Computed values

Within HSE06//r2SCAN+rVV10, the reaction H(surface) + 1/2 Cl2(g) → Cl(surface) + 1/2 H2(g) on Ge(111), with one H on each top Ge atom, after replacing 4.8 H per nm² by Cl (1.25 nm² cell) (remark: r2SCAN+rVV10 missed its lab check on metals) is found to have an average reaction energy from zero to this coverage of -1.43 eV.
A Cu substitutional on Zn neighboring a Ga substitutional on Zn in ZnO (zinc(II) oxide) (charge +1, spin 1/2, about C1 symmetry, nucleus: O with 4 Zn at 1.97 to 1.98 Å, 4.97 Å from the atom with the most spin) was studied in HSE06, where its ¹⁷O isotropic hyperfine coupling constant equals -1.27 MHz, its ¹⁷O anisotropic hfi parameter (A∥ − a)/2 equals -0.57 MHz, its nuclear quadrupole coupling constant of ¹⁷O equals -0.44 MHz, its quadrupolar asymmetry parameter ηQ equals 0.47, its site spin magnetisation (Voronoi-cell integration) equals 0.003 electrons and its PAW-sphere p spin population of the atom equals 0.002 electrons.
Within PW6B95-D3(BJ)//ωB97X-D3(BJ), the gas-phase reaction CoCp(CO)2 + Si(OCH3)(OSiH3)3 → Co(CH3O)(CO)2 + Si(OSiH3)3(cyclo[CHCHCHCHCH]) (second reactant: a molecular model of a methoxy group; surface modeled: silica) (remark: not checked against measurements) is found to have a 298 K enthalpy of the transition structure for elementary step 2 of 2 on the singlet PES relative to infinitely separated reactants of 230.7 kJ/mol.
Within HSE06 on r2SCAN+rVV10 geometries, Sn-alloyed polar Pca2₁ Hf0.5Zr0.5O2 with Sn on 6.25% of cation sites (εxx = εyy = 0% referred to the polar phase's (111) plane, this phase's own lowest-energy orientation, one SQS realization, Hf15Zr15Sn2O64) (remark: not checked against measurements) is found to have a calculated band-gap energy (counting any defect levels) of 5.4 eV.
Within r2SCAN+rVV10, the reaction C-C + HBr → C-Br + H-C of one molecule with one C-C bond in C96H54 model of a-C:H at 36 at% H (at one 1.57 Å bond picked as typical, with the attacked C bonded to 1 H and 3 C, and the leaving C to 4 C at angles of 98°, 104° and 121° to the bond, in the product) (remark: the glass is a bond-switching model; the product is barely a minimum) is found to have a distance of the leaving C from the C under attack of 2.73 Å, a C–Br distance (attacked atom to the molecule's Br) of 2.15 Å, a distance d(Br–H) between the molecule's Br and the H being transferred of 2.56 Å and a C···H distance (leaving atom to transferred atom) of 1.07 Å.
Within PBEsol with spin–orbit coupling + Landauer transport, Ru at the (221)[1-10] Σ9 STGB of fcc Ir (substitutional at Ir site, 4.51 solute atoms/nm²) (remark: the same calculation in r2SCAN missed its lab check on pure metals' clean boundaries; may not be converged) is found to have an impurity-induced excess boundary resistance (resistance × area) of 0.047 fΩ m², an ASR (area-specific resistance) of 0.719 fΩ m², an average electron reflection coefficient of 57.4 % and a Landauer conductance per unit area of 0.7983 ×10¹⁵ S/m².
Within PBE0-D3(BJ)//ωB97X-D3(BJ), the gas-phase addition Mo((CH3)3CN)2(N(CH3)2)2 + BH3 → MoH(BH2NC(CH3)3)((CH3)3CN)(N(CH3)2)2 (remark: not checked against measurements) is found to have a 298 K enthalpy of the transition structure for elementary step 2 of 2 on the singlet PES relative to infinitely separated reactants of -81.3 kJ/mol.
the reaction cyclo[CH(SiI)CHCHCHCH]* → cyclo[CH(Si)CHCHCHCH]* + I* on Si-terminated HfSi(210) (axes b < c < a) was studied in rev-vdW-DF2 (remark: not checked against measurements), where its reaction energy for separately adsorbed reactants and products equals 0.23 eV.
Within B3LYP-D4/C-PCM, the reaction of OH⁻(aq) with the low-k SiOCH model cluster Si(OH)3-CH3 that cleaves the Si–C bond (2 extra explicit H2O, [etchant] = 1 M, associative pathway) (remark: this method missed its lab check; B3LYP-D4 and ωB97M-V disagree, so the saddle may be misplaced) is found to have a Gibbs free energy increase at 25 °C between the two points that define the ωB97M-V barrier of 152.6 kJ/mol.
Within r2SCAN + Boltzmann transport with a constant relaxation time, Li2Sn5 in P4/mbm (r2SCAN lattice parameters and atomic positions) (remark: this method missed its lab check on Hall coefficients for a constant mean free path; a component's sign depends on the scattering that is assumed) is found to have an ordinary Hall coefficient R0 at 295 K in a weak field parallel to a (negative for electron-like carriers) of 0.293 ×10⁻¹⁰ m³/C, an ordinary Hall resistivity per unit field ρH/B at 295 K for weak B along c (negative for electron-like conduction) of 0.433 ×10⁻¹⁰ m³/C and a low-field ordinary Hall constant at 295 K, averaged over field directions (positive if hole-like) of 0.340 ×10⁻¹⁰ m³/C.
Within r2SCAN+rVV10, N2H4 adsorbed on fluorinated bixbyite Y2O3(111), with 3.1 bridging F per nm² (coverage 0.52 per nm², intact) is found to have an E_def(surface) of 0.14 eV, a molecular deformation energy on adsorption of 0.07 eV, an interaction energy of adsorbate and substrate frozen in their adsorbed geometries of -1.63 eV, a change in nonlocal dispersion energy on adsorption of -0.21 eV, an adsorption-induced change in zero-point energy of 0.08 eV and a highest normal-mode wavenumber of the adsorbate in the harmonic approximation of 3521 cm⁻¹.
Within B3LYP-D4/C-PCM, neutral hydrolysis in water of the Ti–O bond in the Ti silicate cluster model TiF3–OSi(OH)3 (+3 explicit H2O, pure H2O, hydrolysis) (remark: this method missed its lab check; rough, as its top isn't a saddle; the metal has fewer neighbors than in many solids, so may react far more easily than its film; the metal may hold too few waters; ωB97M-V's barriers on metals are below measured ones; forms with a further bridge, which can be much lower, were left out) is found to have a Gibbs free energy increase at 25 °C between the two points that define the ωB97M-V barrier of 37.8 kJ/mol.
Within r²SCAN, zb-Al0.67Sc0.33N with 2.08% P on the anion sublattice (zero stress, one Al32Sc16PN47 special quasirandom structure (SQS)) (remark: not checked against measurements) is found to have an a of 4.559 Å.
Within r2SCAN on HSE06 geometries, a La substitutional on Hf neighboring a Zr substitutional on Hf in monoclinic hafnium dioxide (charge +1, spin 1, about C1 symmetry, nucleus: O with 1 Zr at 2.09 Å, 2 Hf at 2.11 to 2.25 Å and 1 O at 2.29 Å, 2.29 Å from the atom with the most spin) is found to have a nuclear quadrupole coupling constant of ¹⁷O of -6.47 MHz and a site spin magnetisation (Voronoi-cell integration) of 0.408 electrons.
V_O near the a-SiO2/β-Ga2O3(-201) interface (6.1 Å into β-Ga2O3 from interface 1, site bonded to 4 Ga) was studied in TASK (remark: one site in one model; not converged with the cell's size; the same calculation in HSE06 missed its lab check), where its defect effective U parameter centered on charge state +1 equals -1.25 eV.
Within r2SCAN+rVV10//rev-vdW-DF2, the reaction H2* → 2 H* on Ru/Si-terminated CsCl-type RuSi(110) precovered with 8.2 Cl per nm² (A = 0.97 nm²) (remark: not checked against measurements; the layer rearranges into a higher form than its reference, and a lower one may exist; the surface itself rearranges; the layer rearranges into a lower form than its reference; the layer has a lower arrangement that the search missed; the search may have missed a lower arrangement of the layer) is found to have a reaction energy for separately adsorbed reactants and products of 0.13 eV.
An O atom (bonded to 1 In and 2 Ga; 3.97 Å from the defect) at interstitial H (charge +1; as a hydroxyl; nearest metals Ga at 2.5 Å, In at 2.7 Å, Zn at 2.8 Å, Ga at 3.1 Å and In at 3.1 Å) in amorphous indium gallium zinc oxide with an atomic ratio of In:Ga:Zn = 3:2:1 was studied in LAK on r2SCAN geometries (remark: such values missed their lab check; a learned potential made the glass; includes a lasting rearrangement of the glass), where its nuclear quadrupole coupling constant C_Q of ¹⁷O equals 4.56 MHz.
A substitutional Mg dopant neighboring a substitutional O dopant in C (carbon) in Fd-3m (lowest formation energy configuration for each q) was studied in r²SCAN, where its lowest eigenvalue of the elastic dipole tensor in charge state -2, with the Fermi level at the VBM (positive for lattice expansion) equals 17.7 eV, its intermediate principal value of the elastic dipole tensor (positive = expansive) for charge state -2, Fermi level at the VBM equals 29.0 eV and its highest principal component of the elastic dipole tensor, P_max (charge state -2, Fermi level at the valence band maximum, positive for expansion of the host) equals 60.3 eV.
Within r2SCAN on HSE06 geometries, an Al substitutional on Si neighboring a F substitutional on C in 4H-silicon carbide (4H polytype, charge +1, spin 1/2, on the hexagonal site of Si and the quasi-cubic site of C, about Cs symmetry, nucleus: Si with 3 C at 1.83 to 1.85 Å, with the most spin, mean of 2 alike) (remark: this charge is never the stable one; the isotropic part lacks core polarization) is found to have an isotropic ²⁹Si hyperfine parameter A_iso of -153 MHz and an anisotropic ²⁹Si hyperfine constant b (A∥ = a + 2b) of -34.1 MHz.
Within PBEsol, the band of the antisymmetric C-H stretch of CH2 bonded to C and N (mixed with the antisymmetric C-H stretch of CH3 bonded to N; one mode per cell) at the reacting site after the step (O)2Hf(NEtMe)2* + H2O → (O)2Hf(NEtMe)(OH)* + HNEtMe (earlier: Hf(NEtMe)4 binds at O-H and loses NEtMe as HNEtMe, then the grafted group loses NEtMe as HNEtMe to another O-H) on a-SiO2 terminated by OH at an areal density of 4.1 nm⁻² (simulation cell of 1.5 nm²) (remark: not checked against measurements; one small patch, and a learned potential made the glass; the product may have lower forms) is found to have an out-of-plane IR intensity per cell of 0.4 km/mol.
the decomposition of surface-bound HCOOH to surface-bound HCOO and H on Mo(321) with 6.3 coadsorbed Br atoms per nm² (A = 1.11 nm²) was studied in rev-vdW-DF2 (remark: this method missed its lab check on clean surfaces' barriers; any barrier to entering the layer is left out), where its ETS − E(gas-phase reactant) equals -0.58 eV.
Within PBEsol on r2SCAN geometries, a single Sb impurity in organosilicate low-k glass (SiCOH) with one methyl group for each three Si (charge state 0, averaged over cells) (remark: not checked against measurements; the glass is a bond-switching model) is found to have an energy barrier to migrate 10 Å from the most stable site of 2.03 eV.
Ga-site Cu at an a-type TED in GaN (gallium(III) nitride) in P63mc (Burgers vector 1/3⟨11-20⟩, line along [0001], glide plane (1-100), core structure: 8 ring, one defect per 10.4 Å of line) was studied in r²SCAN, where its shortest interatomic distance from Cu in the bulk crystal (charge state -1) equals 1.96 Å, its Löwdin charge of Cu in the bulk, charge state -1 equals 1.23 e and its Hirshfeld moment on the Cu atom in the bulk crystal (q = -1) equals 0.62 μ_B.
Within r2SCAN+rVV10, a Ga atom (in C2H6Ga; bonded to 2 C, and to 2 O of the surface) of reacted GaMe3 (split into C2H6Ga (on O) and CH3 (on Al)) on clean surface of Al2O3 in the amorphous phase (adsorbed at an areal density of 0.90/nm²) (remark: one small patch, and a learned potential made the glass; other products may be lower) is found to have a min. Ga-C bond distance of 1.94 Å, a maximum Ga–C bond length of 1.95 Å, a distance from Ga to the nearest surface O atom of 1.92 Å, a maximum bond length r_max(Ga–O_surf) of 2.23 Å and a vertical distance above the highest heavy atom of the adsorbate-free surface of 1.2 Å.